Crystal  Space group  Case  Method  Remark  Result
MgS$_6$Sr$_5$  No. 12  uniaxial ε_[010] = +2.4%, ε$_⊥$ = 0  DD-r2SCANH  -  computed bandgap 4.34 eV
LaLiSTe  No. 156  -  LDA+SOC  without LO-TO splitting  highest-frequency Γ mode without LO–TO splitting 383 cm-1
dinickel germanide  No. 194  +0.5% isotropic strain within the (11$\bar{2}$0) plane  HSE  -  atomic volume 11.5 A^3/atom
Y2Cu2Te3S  Cm  -  BLYP  -  enthalpy of formation -1.03 eV/atom